Relaxed structures from a DFT study of an adlayer of tmeda on Al-terminated Ni2Al3(10-11)

They can include metastable forms and reference structures, such as a clean host or a free molecule. Learned potentials proposed many of the starting structures, and made any amorphous part.

A slab (Al96C6H16N2Ni48), relaxed in rev-vdW-DF2 with the first 80 atoms held:
168
Lattice="14.4624 0 0 -5.5086 13.3723 0 0 0 30" pbc="T T F"
Al 3.022 0.398 6
Al 11.372 2.069 6
Al 5.26 3.741 6
Al -0.852 5.412 6
Al 7.498 7.084 6
Al 1.386 8.755 6
Al 9.737 10.427 6
Al 3.625 12.099 6
Al 5.679 1.039 6.107
Al 8.526 1.554 6.054
Al -0.432 2.711 6.107
Al 2.414 3.226 6.054
Al 7.918 4.382 6.107
Al 10.764 4.897 6.054
Al 1.806 6.054 6.107
Al 4.652 6.569 6.054
Al 10.156 7.725 6.107
Al -1.46 8.24 6.054
Al 4.044 9.397 6.107
Al 6.891 9.912 6.054
Al -2.068 11.068 6.107
Al 0.779 11.583 6.054
Al 6.283 12.74 6.107
Al -5.333 13.255 6.054
Ni 1.365 1.507 7.418
Ni 9.716 3.178 7.418
Ni 3.604 4.85 7.418
Ni -2.508 6.521 7.418
Ni 5.842 8.193 7.418
Ni -0.27 9.864 7.418
Ni 8.081 11.536 7.418
Ni 1.969 13.207 7.418
Ni 10.133 0.478 7.528
Ni 4.022 2.149 7.528
Ni 12.372 3.821 7.528
Ni 6.26 5.492 7.528
Ni 0.148 7.164 7.528
Ni 8.498 8.835 7.528
Ni 2.386 10.507 7.528
Ni -3.725 12.178 7.528
Al 5.819 0.945 8.839
Al -0.292 2.617 8.839
Al 8.058 4.288 8.839
Al 1.946 5.96 8.839
Al 10.296 7.631 8.839
Al 4.184 9.303 8.839
Al -1.928 10.974 8.839
Al 6.423 12.646 8.839
Al 2.973 0.43 8.892
Al 8.477 1.587 8.946
Al 11.324 2.102 8.892
Al 2.365 3.258 8.946
Al 5.212 3.773 8.892
Al 10.716 4.929 8.946
Al -0.9 5.445 8.892
Al 4.604 6.601 8.946
Al 7.45 7.116 8.892
Al -1.508 8.273 8.946
Al 1.338 8.788 8.892
Al 6.843 9.944 8.946
Al 9.689 10.459 8.892
Al 0.73 11.616 8.946
Al 3.577 12.131 8.892
Al -5.381 13.287 8.946
Ni 10.275 0.383 10.257
Ni 4.163 2.054 10.257
Ni 12.514 3.726 10.257
Ni 6.402 5.397 10.257
Ni 0.29 7.069 10.257
Ni 8.64 8.74 10.257
Ni 2.529 10.412 10.257
Ni -3.583 12.083 10.257
Ni 12.932 1.025 10.366
Ni 6.82 2.696 10.366
Ni 0.708 4.368 10.366
Ni 9.058 6.04 10.366
Ni 2.946 7.711 10.366
Ni -3.166 9.383 10.366
Ni 5.185 11.054 10.366
Ni -0.927 12.726 10.366
Al 8.604 1.498 11.648
Al 2.494 3.176 11.647
Al 10.842 4.843 11.644
Al 4.732 6.509 11.647
Al -1.366 8.181 11.648
Al 0.861 11.53 11.641
Al 2.925 0.471 11.746
Al 5.791 0.961 11.716
Al -0.312 2.629 11.72
Al 8.029 4.309 11.714
Al 1.904 5.986 11.736
Al 10.259 7.652 11.719
Al 4.192 9.303 11.69
Al 6.989 9.857 11.708
Al 9.636 10.495 11.74
Al -1.966 11.007 11.731
Al 6.412 12.652 11.707
Al -5.247 13.187 11.709
Al 11.282 2.124 11.778
Al 5.181 3.791 11.787
Al -0.941 5.463 11.773
Al 7.4 7.144 11.77
Al 1.313 8.817 11.777
Al 3.543 12.155 11.784
Ni -2.996 9.271 13.13
Ni 13.095 0.93 13.209
Ni 6.985 2.583 13.2
Ni 0.892 4.254 13.193
Ni 9.236 5.936 13.197
Ni 3.121 7.577 13.189
Ni 5.351 10.935 13.223
Ni -0.749 12.589 13.201
Ni 1.24 1.523 13.343
Ni 9.619 3.255 13.271
Ni 3.531 4.893 13.277
Ni -2.59 6.584 13.271
Ni 5.772 8.303 13.338
Ni -0.35 9.905 13.267
Ni 7.984 11.605 13.339
Ni 1.867 13.269 13.277
Al 2.968 0.278 14.401
Al 8.765 1.403 14.435
Al 2.696 3.003 14.416
Al 11.038 4.735 14.43
Al 4.951 6.391 14.415
Al 3.862 9.481 14.379
Al 9.778 10.45 14.387
Al 1.071 11.365 14.419
Al 6.157 12.833 14.412
Al 5.559 1.087 14.466
Al 11.366 2.091 14.487
Al -0.523 2.809 14.464
Al 5.278 3.726 14.512
Al 7.829 4.466 14.468
Al -0.799 5.464 14.481
Al 1.804 6.047 14.529
Al 7.554 7.148 14.455
Al 10.12 7.798 14.496
Al -1.291 8.119 14.476
Al 1.341 8.655 14.489
Al -2.093 11.042 14.53
Al 3.624 12.126 14.496
Al 7.087 9.841 14.687
Al -5.257 13.151 14.704
H 6.701 12.106 16.685
H 9.319 11.053 16.847
H 5.189 8.8 16.919
N 6.908 10.038 16.921
H 4.849 10.56 16.865
N -5.375 13.128 16.958
H 12.678 0.695 17.113
H 1.841 1.008 17.104
H -3.319 12.627 17.138
H -0.39 1.781 17.243
H 8.786 9.098 17.321
C 5.495 9.785 17.3
H 7.377 8.031 17.375
C 7.232 11.425 17.378
C 8.721 11.761 17.448
C 1.498 0.035 17.481
C 13.692 0.788 17.523
C 7.738 9.035 17.636
H 5.388 9.797 18.4
H 6.772 11.569 18.374
H 9.068 11.675 18.494
H 1.476 0.056 18.586
H 13.666 0.712 18.626
H 7.65 9.182 18.728

A slab (Al96C6H16N2Ni48), relaxed in rev-vdW-DF2 with the first 80 atoms held:
168
Lattice="14.4624 0 0 -5.5086 13.3723 0 0 0 30" pbc="T T F"
Al 3.022 0.398 6
Al 11.372 2.069 6
Al 5.26 3.741 6
Al -0.852 5.412 6
Al 7.498 7.084 6
Al 1.386 8.755 6
Al 9.737 10.427 6
Al 3.625 12.099 6
Al 5.679 1.039 6.107
Al 8.526 1.554 6.054
Al -0.432 2.711 6.107
Al 2.414 3.226 6.054
Al 7.918 4.382 6.107
Al 10.764 4.897 6.054
Al 1.806 6.054 6.107
Al 4.652 6.569 6.054
Al 10.156 7.725 6.107
Al -1.46 8.24 6.054
Al 4.044 9.397 6.107
Al 6.891 9.912 6.054
Al -2.068 11.068 6.107
Al 0.779 11.583 6.054
Al 6.283 12.74 6.107
Al -5.333 13.255 6.054
Ni 1.365 1.507 7.418
Ni 9.716 3.178 7.418
Ni 3.604 4.85 7.418
Ni -2.508 6.521 7.418
Ni 5.842 8.193 7.418
Ni -0.27 9.864 7.418
Ni 8.081 11.536 7.418
Ni 1.969 13.207 7.418
Ni 10.133 0.478 7.528
Ni 4.022 2.149 7.528
Ni 12.372 3.821 7.528
Ni 6.26 5.492 7.528
Ni 0.148 7.164 7.528
Ni 8.498 8.835 7.528
Ni 2.386 10.507 7.528
Ni -3.725 12.178 7.528
Al 5.819 0.945 8.839
Al -0.292 2.617 8.839
Al 8.058 4.288 8.839
Al 1.946 5.96 8.839
Al 10.296 7.631 8.839
Al 4.184 9.303 8.839
Al -1.928 10.974 8.839
Al 6.423 12.646 8.839
Al 2.973 0.43 8.892
Al 8.477 1.587 8.946
Al 11.324 2.102 8.892
Al 2.365 3.258 8.946
Al 5.212 3.773 8.892
Al 10.716 4.929 8.946
Al -0.9 5.445 8.892
Al 4.604 6.601 8.946
Al 7.45 7.116 8.892
Al -1.508 8.273 8.946
Al 1.338 8.788 8.892
Al 6.843 9.944 8.946
Al 9.689 10.459 8.892
Al 0.73 11.616 8.946
Al 3.577 12.131 8.892
Al -5.381 13.287 8.946
Ni 10.275 0.383 10.257
Ni 4.163 2.054 10.257
Ni 12.514 3.726 10.257
Ni 6.402 5.397 10.257
Ni 0.29 7.069 10.257
Ni 8.64 8.74 10.257
Ni 2.529 10.412 10.257
Ni -3.583 12.083 10.257
Ni 12.932 1.025 10.366
Ni 6.82 2.696 10.366
Ni 0.708 4.368 10.366
Ni 9.058 6.04 10.366
Ni 2.946 7.711 10.366
Ni -3.166 9.383 10.366
Ni 5.185 11.054 10.366
Ni -0.927 12.726 10.366
Al 2.497 3.17 11.649
Al 10.846 4.851 11.646
Al 4.735 6.516 11.646
Al -1.379 8.187 11.644
Al 6.966 9.866 11.626
Al 0.855 11.53 11.645
Al -5.259 13.198 11.642
Al 5.793 0.969 11.727
Al 8.614 1.488 11.692
Al 11.274 2.151 11.729
Al -0.333 2.634 11.729
Al 8.049 4.287 11.696
Al 1.921 5.978 11.716
Al 10.266 7.657 11.724
Al 4.152 9.334 11.734
Al -1.961 10.994 11.723
Al 3.516 12.153 11.731
Al 2.935 0.455 11.774
Al 5.181 3.797 11.784
Al -0.935 5.469 11.782
Al 7.415 7.137 11.784
Al 1.304 8.812 11.781
Al 9.652 10.484 11.787
Al 6.374 12.679 11.754
Ni 13.114 0.882 13.23
Ni 7.009 2.562 13.245
Ni 0.873 4.253 13.194
Ni 9.232 5.928 13.185
Ni 3.123 7.596 13.203
Ni -2.981 9.263 13.206
Ni 5.398 10.938 13.235
Ni -0.755 12.61 13.185
Ni 1.284 1.567 13.265
Ni 9.597 3.213 13.303
Ni 3.513 4.906 13.278
Ni -2.594 6.574 13.278
Ni 5.756 8.238 13.266
Ni -0.348 9.921 13.277
Ni 7.995 11.603 13.292
Ni 1.896 13.289 13.291
Al 11.368 2.038 14.363
Al 2.641 3.065 14.448
Al 7.804 4.467 14.407
Al 11.011 4.71 14.422
Al 4.923 6.381 14.434
Al -1.175 8.05 14.424
Al 7.216 9.688 14.354
Al 1.046 11.424 14.426
Al 3.656 12.103 14.366
Al -5.032 13.07 14.407
Al 3.05 0.402 14.49
Al 5.615 1.062 14.49
Al -0.502 2.744 14.495
Al 5.245 3.701 14.495
Al -0.85 5.38 14.5
Al 1.723 6.108 14.474
Al 7.518 7.072 14.512
Al 10.093 7.768 14.491
Al 1.421 8.764 14.498
Al 3.996 9.442 14.498
Al 9.781 10.422 14.506
Al -2.114 11.116 14.493
Al 6.25 12.768 14.638
Al 8.763 1.379 14.665
N 8.755 1.474 16.914
H 10.834 1.709 16.872
H 7.515 3.193 16.941
H 9.277 3.53 16.913
H 5.744 10.594 16.854
H 7.515 10.91 16.857
H 4.219 12.417 16.885
N 6.294 12.643 16.875
H 12.808 1.14 17.117
H 8.345 13.074 17.124
H 6.717 1.014 17.214
H 2.268 12.963 17.159
C 8.495 2.876 17.325
C 6.544 11.232 17.261
C 12.884 0.1 17.46
C 7.7 0.624 17.519
C 10.108 1.122 17.459
C 4.959 13.003 17.455
H 8.495 2.958 18.428
H 6.562 11.134 18.361
H 10.147 1.499 18.498
H 4.944 12.626 18.494
H 12.847 0.06 18.564
H 7.772 0.649 18.622

A slab (Al96C6H16N2Ni48), relaxed in rev-vdW-DF2 with the first 80 atoms held:
168
Lattice="14.4624 0 0 -5.5086 13.3723 0 0 0 30" pbc="T T F"
Al 3.022 0.398 6
Al 11.372 2.069 6
Al 5.26 3.741 6
Al -0.852 5.412 6
Al 7.498 7.084 6
Al 1.386 8.755 6
Al 9.737 10.427 6
Al 3.625 12.099 6
Al 5.679 1.039 6.107
Al 8.526 1.554 6.054
Al -0.432 2.711 6.107
Al 2.414 3.226 6.054
Al 7.918 4.382 6.107
Al 10.764 4.897 6.054
Al 1.806 6.054 6.107
Al 4.652 6.569 6.054
Al 10.156 7.725 6.107
Al -1.46 8.24 6.054
Al 4.044 9.397 6.107
Al 6.891 9.912 6.054
Al -2.068 11.068 6.107
Al 0.779 11.583 6.054
Al 6.283 12.74 6.107
Al -5.333 13.255 6.054
Ni 1.365 1.507 7.418
Ni 9.716 3.178 7.418
Ni 3.604 4.85 7.418
Ni -2.508 6.521 7.418
Ni 5.842 8.193 7.418
Ni -0.27 9.864 7.418
Ni 8.081 11.536 7.418
Ni 1.969 13.207 7.418
Ni 10.133 0.478 7.528
Ni 4.022 2.149 7.528
Ni 12.372 3.821 7.528
Ni 6.26 5.492 7.528
Ni 0.148 7.164 7.528
Ni 8.498 8.835 7.528
Ni 2.386 10.507 7.528
Ni -3.725 12.178 7.528
Al 5.819 0.945 8.839
Al -0.292 2.617 8.839
Al 8.058 4.288 8.839
Al 1.946 5.96 8.839
Al 10.296 7.631 8.839
Al 4.184 9.303 8.839
Al -1.928 10.974 8.839
Al 6.423 12.646 8.839
Al 2.973 0.43 8.892
Al 8.477 1.587 8.946
Al 11.324 2.102 8.892
Al 2.365 3.258 8.946
Al 5.212 3.773 8.892
Al 10.716 4.929 8.946
Al -0.9 5.445 8.892
Al 4.604 6.601 8.946
Al 7.45 7.116 8.892
Al -1.508 8.273 8.946
Al 1.338 8.788 8.892
Al 6.843 9.944 8.946
Al 9.689 10.459 8.892
Al 0.73 11.616 8.946
Al 3.577 12.131 8.892
Al -5.381 13.287 8.946
Ni 10.275 0.383 10.257
Ni 4.163 2.054 10.257
Ni 12.514 3.726 10.257
Ni 6.402 5.397 10.257
Ni 0.29 7.069 10.257
Ni 8.64 8.74 10.257
Ni 2.529 10.412 10.257
Ni -3.583 12.083 10.257
Ni 12.932 1.025 10.366
Ni 6.82 2.696 10.366
Ni 0.708 4.368 10.366
Ni 9.058 6.04 10.366
Ni 2.946 7.711 10.366
Ni -3.166 9.383 10.366
Ni 5.185 11.054 10.366
Ni -0.927 12.726 10.366
Al 8.611 1.491 11.648
Al 2.5 3.181 11.629
Al 10.838 4.849 11.632
Al 6.968 9.864 11.637
Al 0.839 11.524 11.635
Al 2.926 0.471 11.73
Al 5.8 0.95 11.702
Al -0.324 2.638 11.707
Al 8.02 4.32 11.728
Al -0.956 5.479 11.737
Al 1.904 5.986 11.729
Al 4.74 6.513 11.651
Al 10.303 7.649 11.709
Al -1.369 8.193 11.716
Al 4.166 9.318 11.711
Al 6.382 12.667 11.73
Al -5.253 13.189 11.652
Al 11.289 2.128 11.772
Al 5.178 3.792 11.776
Al 7.419 7.15 11.784
Al 1.298 8.82 11.785
Al 9.652 10.466 11.784
Al -1.98 10.999 11.788
Al 3.538 12.147 11.783
Ni 13.097 0.914 13.185
Ni 1.269 1.579 13.24
Ni 6.996 2.591 13.171
Ni 0.899 4.231 13.172
Ni 9.233 5.921 13.199
Ni 3.108 7.592 13.172
Ni 5.376 10.928 13.222
Ni -0.737 12.587 13.241
Ni 9.634 3.224 13.259
Ni 3.536 4.9 13.265
Ni -2.59 6.599 13.297
Ni 5.747 8.255 13.286
Ni -2.949 9.288 13.341
Ni 8.007 11.596 13.259
Ni 1.884 13.263 13.275
Ni -0.39 9.87 13.384
Al 1.16 11.314 14.345
Al 2.99 0.376 14.382
Al 5.573 1.137 14.411
Al 2.712 3.029 14.412
Al 11.075 4.685 14.367
Al -0.789 5.415 14.391
Al 9.981 7.835 14.408
Al 7.235 9.691 14.4
Al 8.744 1.406 14.45
Al 11.368 2.019 14.488
Al -0.516 2.767 14.475
Al 5.315 3.782 14.493
Al 7.904 4.389 14.517
Al 1.795 6.033 14.514
Al 4.845 6.438 14.463
Al 7.46 7.006 14.499
Al 1.35 8.628 14.48
Al 3.909 9.466 14.455
Al 9.805 10.522 14.48
Al 3.69 12.14 14.5
Al 6.272 12.757 14.513
Al -5.121 13.138 14.465
Al -1.306 8.029 14.719
Al -2.017 11.141 14.707
H 4.523 0.049 16.84
H 10.883 6.956 16.805
H 0.301 12.182 16.759
H -2.272 5.735 16.873
H -3.03 9.271 16.894
H -0.272 9.887 16.883
N -1.613 7.75 16.98
N -1.673 11.417 16.969
C -0.652 12.453 17.239
H -0.05 6.376 17.325
C -2.616 6.7 17.272
H -3.221 12.809 17.306
H 0.449 8.066 17.46
C -2.158 9.018 17.522
C -1.137 10.148 17.515
H -3.729 11.122 17.47
C -0.365 7.365 17.684
C -2.911 11.823 17.677
H -0.488 12.542 18.328
H 11.704 6.616 18.365
H -2.528 8.839 18.55
H -0.759 10.331 18.54
H -0.544 7.327 18.774
H -2.723 11.876 18.765

A slab (Al96C6H16N2Ni48), relaxed in rev-vdW-DF2 with the first 80 atoms held:
168
Lattice="14.4624 0 0 -5.5086 13.3723 0 0 0 30" pbc="T T F"
Al 3.022 0.398 6
Al 11.372 2.069 6
Al 5.26 3.741 6
Al -0.852 5.412 6
Al 7.498 7.084 6
Al 1.386 8.755 6
Al 9.737 10.427 6
Al 3.625 12.099 6
Al 5.679 1.039 6.107
Al 8.526 1.554 6.054
Al -0.432 2.711 6.107
Al 2.414 3.226 6.054
Al 7.918 4.382 6.107
Al 10.764 4.897 6.054
Al 1.806 6.054 6.107
Al 4.652 6.569 6.054
Al 10.156 7.725 6.107
Al -1.46 8.24 6.054
Al 4.044 9.397 6.107
Al 6.891 9.912 6.054
Al -2.068 11.068 6.107
Al 0.779 11.583 6.054
Al 6.283 12.74 6.107
Al -5.333 13.255 6.054
Ni 1.365 1.507 7.418
Ni 9.716 3.178 7.418
Ni 3.604 4.85 7.418
Ni -2.508 6.521 7.418
Ni 5.842 8.193 7.418
Ni -0.27 9.864 7.418
Ni 8.081 11.536 7.418
Ni 1.969 13.207 7.418
Ni 10.133 0.478 7.528
Ni 4.022 2.149 7.528
Ni 12.372 3.821 7.528
Ni 6.26 5.492 7.528
Ni 0.148 7.164 7.528
Ni 8.498 8.835 7.528
Ni 2.386 10.507 7.528
Ni -3.725 12.178 7.528
Al 5.819 0.945 8.839
Al -0.292 2.617 8.839
Al 8.058 4.288 8.839
Al 1.946 5.96 8.839
Al 10.296 7.631 8.839
Al 4.184 9.303 8.839
Al -1.928 10.974 8.839
Al 6.423 12.646 8.839
Al 2.973 0.43 8.892
Al 8.477 1.587 8.946
Al 11.324 2.102 8.892
Al 2.365 3.258 8.946
Al 5.212 3.773 8.892
Al 10.716 4.929 8.946
Al -0.9 5.445 8.892
Al 4.604 6.601 8.946
Al 7.45 7.116 8.892
Al -1.508 8.273 8.946
Al 1.338 8.788 8.892
Al 6.843 9.944 8.946
Al 9.689 10.459 8.892
Al 0.73 11.616 8.946
Al 3.577 12.131 8.892
Al -5.381 13.287 8.946
Ni 10.275 0.383 10.257
Ni 4.163 2.054 10.257
Ni 12.514 3.726 10.257
Ni 6.402 5.397 10.257
Ni 0.29 7.069 10.257
Ni 8.64 8.74 10.257
Ni 2.529 10.412 10.257
Ni -3.583 12.083 10.257
Ni 12.932 1.025 10.366
Ni 6.82 2.696 10.366
Ni 0.708 4.368 10.366
Ni 9.058 6.04 10.366
Ni 2.946 7.711 10.366
Ni -3.166 9.383 10.366
Ni 5.185 11.054 10.366
Ni -0.927 12.726 10.366
Al 8.615 1.507 11.648
Al 2.494 3.173 11.641
Al 10.835 4.838 11.623
Al 4.739 6.511 11.643
Al -1.371 8.184 11.648
Al 6.968 9.853 11.641
Al 0.861 11.526 11.646
Al 5.795 0.959 11.708
Al -0.305 2.621 11.706
Al 8.03 4.306 11.737
Al 1.915 5.987 11.726
Al 10.27 7.65 11.712
Al 4.151 9.318 11.72
Al 9.629 10.492 11.737
Al -1.975 11.008 11.741
Al 6.416 12.656 11.706
Al -5.244 13.202 11.716
Al 2.93 0.469 11.764
Al 11.299 2.119 11.833
Al 5.18 3.793 11.782
Al -0.939 5.462 11.783
Al 7.421 7.135 11.787
Al 1.306 8.811 11.769
Al 3.544 12.16 11.784
Ni 6.981 2.573 13.191
Ni 0.903 4.268 13.172
Ni 9.247 5.924 13.204
Ni 3.133 7.588 13.194
Ni -2.989 9.277 13.171
Ni 5.348 10.914 13.164
Ni -0.763 12.602 13.18
Ni 13.066 0.932 13.271
Ni 1.246 1.54 13.322
Ni 9.643 3.221 13.321
Ni 3.531 4.892 13.274
Ni -2.583 6.607 13.264
Ni 5.775 8.248 13.279
Ni -0.336 9.909 13.263
Ni 8.013 11.639 13.325
Ni 1.862 13.254 13.271
Al 11.117 4.703 14.33
Al 2.95 0.272 14.442
Al 8.761 1.355 14.411
Al -0.543 2.849 14.399
Al 2.705 3.001 14.406
Al 4.924 6.389 14.427
Al 7.204 9.735 14.407
Al 9.825 10.529 14.39
Al 6.137 12.761 14.409
Al 5.548 1.086 14.461
Al 5.291 3.732 14.502
Al 7.871 4.41 14.501
Al -0.778 5.479 14.503
Al 1.8 6.073 14.512
Al 7.528 7.061 14.507
Al 10.075 7.817 14.466
Al -1.239 8.11 14.467
Al 1.407 8.724 14.476
Al 4.001 9.418 14.496
Al 1.009 11.414 14.451
Al 3.608 12.048 14.506
Al -2.039 11.051 14.557
Al 11.347 2.042 14.699
Al -5.263 13.219 14.731
H 6.91 13.11 16.75
H 13.502 2.321 16.825
N 11.443 2.117 17.035
H 11.992 4.164 17.048
N 8.989 13.262 16.973
H 10.225 3.848 17.08
H 8.46 11.205 17.066
H -4.246 11.537 17.113
H 1.005 1.783 17.188
H 10.476 0.236 17.323
H 2.057 0.364 17.34
C 13.119 0.256 17.432
H 9.421 1.656 17.397
C 12.815 1.752 17.481
C 11.203 3.515 17.457
C 9.232 11.879 17.462
C 1.065 0.764 17.59
C 10.412 1.272 17.678
H 7.461 13.192 18.436
H 12.964 2.131 18.511
H 11.208 3.587 18.561
H 9.203 11.864 18.567
H 0.945 0.781 18.689
H 10.511 1.309 18.779

A slab (Al96C6H16N2Ni48), relaxed in rev-vdW-DF2 with the first 80 atoms held:
168
Lattice="14.4624 0 0 -5.5086 13.3723 0 0 0 30" pbc="T T F"
Al 3.022 0.398 6
Al 11.372 2.069 6
Al 5.26 3.741 6
Al -0.852 5.412 6
Al 7.498 7.084 6
Al 1.386 8.755 6
Al 9.737 10.427 6
Al 3.625 12.099 6
Al 5.679 1.039 6.107
Al 8.526 1.554 6.054
Al -0.432 2.711 6.107
Al 2.414 3.226 6.054
Al 7.918 4.382 6.107
Al 10.764 4.897 6.054
Al 1.806 6.054 6.107
Al 4.652 6.569 6.054
Al 10.156 7.725 6.107
Al -1.46 8.24 6.054
Al 4.044 9.397 6.107
Al 6.891 9.912 6.054
Al -2.068 11.068 6.107
Al 0.779 11.583 6.054
Al 6.283 12.74 6.107
Al -5.333 13.255 6.054
Ni 1.365 1.507 7.418
Ni 9.716 3.178 7.418
Ni 3.604 4.85 7.418
Ni -2.508 6.521 7.418
Ni 5.842 8.193 7.418
Ni -0.27 9.864 7.418
Ni 8.081 11.536 7.418
Ni 1.969 13.207 7.418
Ni 10.133 0.478 7.528
Ni 4.022 2.149 7.528
Ni 12.372 3.821 7.528
Ni 6.26 5.492 7.528
Ni 0.148 7.164 7.528
Ni 8.498 8.835 7.528
Ni 2.386 10.507 7.528
Ni -3.725 12.178 7.528
Al 5.819 0.945 8.839
Al -0.292 2.617 8.839
Al 8.058 4.288 8.839
Al 1.946 5.96 8.839
Al 10.296 7.631 8.839
Al 4.184 9.303 8.839
Al -1.928 10.974 8.839
Al 6.423 12.646 8.839
Al 2.973 0.43 8.892
Al 8.477 1.587 8.946
Al 11.324 2.102 8.892
Al 2.365 3.258 8.946
Al 5.212 3.773 8.892
Al 10.716 4.929 8.946
Al -0.9 5.445 8.892
Al 4.604 6.601 8.946
Al 7.45 7.116 8.892
Al -1.508 8.273 8.946
Al 1.338 8.788 8.892
Al 6.843 9.944 8.946
Al 9.689 10.459 8.892
Al 0.73 11.616 8.946
Al 3.577 12.131 8.892
Al -5.381 13.287 8.946
Ni 10.275 0.383 10.257
Ni 4.163 2.054 10.257
Ni 12.514 3.726 10.257
Ni 6.402 5.397 10.257
Ni 0.29 7.069 10.257
Ni 8.64 8.74 10.257
Ni 2.529 10.412 10.257
Ni -3.583 12.083 10.257
Ni 12.932 1.025 10.366
Ni 6.82 2.696 10.366
Ni 0.708 4.368 10.366
Ni 9.058 6.04 10.366
Ni 2.946 7.711 10.366
Ni -3.166 9.383 10.366
Ni 5.185 11.054 10.366
Ni -0.927 12.726 10.366
Al 8.599 1.484 11.646
Al 2.495 3.162 11.649
Al 10.852 4.855 11.633
Al 4.724 6.514 11.646
Al -1.37 8.185 11.649
Al 0.857 11.536 11.636
Al -5.271 13.2 11.634
Al 5.778 0.966 11.729
Al 11.266 2.147 11.707
Al -0.33 2.629 11.73
Al 8.024 4.311 11.709
Al 1.907 5.989 11.73
Al 7.384 7.157 11.716
Al 10.255 7.658 11.724
Al 4.193 9.316 11.702
Al 6.986 9.871 11.717
Al -1.943 10.99 11.708
Al 2.937 0.445 11.783
Al 5.174 3.798 11.773
Al -0.933 5.465 11.773
Al 1.306 8.822 11.783
Al 9.652 10.493 11.79
Al 3.543 12.135 11.791
Al 6.372 12.674 11.789
Ni 6.987 2.586 13.182
Ni 9.624 3.251 13.241
Ni 0.882 4.255 13.181
Ni 9.243 5.908 13.174
Ni 3.113 7.595 13.2
Ni -3 9.266 13.163
Ni -0.734 12.598 13.223
Ni 13.135 0.876 13.257
Ni 1.291 1.558 13.277
Ni 3.525 4.902 13.268
Ni -2.576 6.569 13.258
Ni 5.751 8.279 13.308
Ni -0.367 9.926 13.286
Ni 5.394 10.959 13.329
Ni 1.892 13.265 13.252
Ni 7.965 11.546 13.379
Al 11.371 2.063 14.34
Al -4.939 12.978 14.347
Al 8.75 1.428 14.441
Al 11.039 4.717 14.425
Al 4.938 6.381 14.409
Al 7.545 7.095 14.351
Al 3.854 9.515 14.397
Al 1.128 11.36 14.398
Al 3.097 0.441 14.5
Al 5.673 1.06 14.51
Al -0.497 2.774 14.479
Al 2.64 3.078 14.453
Al 5.266 3.705 14.488
Al 7.843 4.435 14.481
Al -0.812 5.428 14.489
Al 1.781 6.061 14.517
Al 10.15 7.71 14.498
Al -1.267 8.1 14.457
Al 1.339 8.675 14.499
Al 9.694 10.29 14.49
Al -2.209 11.139 14.45
Al 3.695 12.197 14.494
Al 7.028 9.73 14.72
Al 6.335 12.798 14.703
H 13.548 1.195 16.943
H 11.293 1.703 16.947
N 6.542 13.087 16.949
H 7.626 7.472 16.974
H 5.36 7.961 16.989
N 6.846 9.452 16.972
H 4.708 9.612 17.024
H 8.677 12.908 16.967
H 10.059 0.429 17.153
H 8.847 8.755 17.171
H 8.159 11.05 17.183
H 5.229 11.488 17.154
C 13.394 0.189 17.358
C 11.078 0.734 17.422
C 7.831 8.444 17.445
C 5.513 8.967 17.403
C 6.16 11.822 17.64
C 7.22 10.723 17.655
H 13.469 0.237 18.46
H 11.166 0.844 18.518
H 7.747 8.338 18.543
H 5.46 8.918 18.506
H 7.456 10.48 18.708
H 5.905 12.075 18.685
